Crystal	Symmetry	Case	Functional	Remark	Result
Au3Sr7	P6_3mc, No. 186	-	optB88-vdW	-	density of states within about 0.4 eV of the Fermi level 0.830 states/eV per atom
Cu5PdBaP2	P4/mmm, No. 123	neutral phosphorus-on-palladium antisite, periodic cell with 36 atoms	r2SCAN+SOC	-	density of states within about 0.4 eV of the Fermi level 0.368 states/eV per atom
CoW	P6_3/mmc, No. 194	aluminum substituting for cobalt, site fraction 1/18	r²SCAN	-	density of states within about 0.4 eV of the Fermi level 0.844 states/eV per atom
Ba2CaRuO6	I4/m	-	MN15-L	not the ground state	density of states within about 0.4 eV of the Fermi level 0.320 states/eV per atom; spin polarisation near the Fermi level 99.46 %; largest spin moment on one atom 1.560 μB
AuCu3	P63/mmc	neutral Au vacancy, 24-atom cell	HSEsol	-	density of states within about 0.4 eV of the Fermi level 0.247 states/eV per atom
ordered Si0.5Sn0.5	Fmmm, No. 69	neutral interstitial hydrogen, periodic cell with 32 atoms	r²SCAN	-	density of states within about 0.4 eV of the Fermi level 0.170 states/eV per atom
MoP	P3m1, No. 156	hafnium substituting for molybdenum, site fraction 1/18	HSE06	-	density of states within about 0.4 eV of the Fermi level 0.346 states/eV per atom
C15 Mo2Zr	Fd-3m, No. 227	neutral zirconium-on-molybdenum antisite, periodic cell with 24 atoms	r²SCAN	-	density of states within about 0.4 eV of the Fermi level 0.640 states/eV per atom
NiAl6	R-3	-	PBEsol	-	density of states within about 0.4 eV of the Fermi level 0.372 states/eV per atom
Ga3Au4La2Sb	P-4m2, No. 115	neutral gallium vacancy (5-fold site), periodic cell with 30 atoms	r²SCAN	-	density of states within about 0.4 eV of the Fermi level 0.469 states/eV per atom
CePdSb2	P4/nmm	neutral Pd vacancy, 32-atom cell	r²SCAN	-	density of states within about 0.4 eV of the Fermi level 1.687 states/eV per atom
AgPtRh	P4/nmm, No. 129	nickel substituting for platinum, 12.5% Ni doping	PBEsol	-	density of states within about 0.4 eV of the Fermi level 0.972 states/eV per atom